Calculated properties

[PBEsol] titanium vanadium boride (TiV2B6) (R-3m): V/N = 8 A^3/atom